gaseous AlMe(SiMe3)⁻, singlet, anion of: methyl(trimethylsilyl)aluminium
functional: ωB97X-D3(BJ)
Al-C distance (center to ligand): 2.051 Å
Al-Si distance: 2.546 Å
C-Al-Si angle: 92 degrees

Ir(CH2CHCH2)3 adsorbed on IrAl(110) exposing both Al and Ir atoms
functional: rev-vdW-DF2
remark: this method missed its lab check on binding energies
harmonic free energy of adsorption at 10 Pa (200 °C): 0.67 eV
harmonic free energy of adsorption at 10 Pa (300 °C): 0.96 eV
harmonic free energy of adsorption at 10 Pa (400 °C): 1.25 eV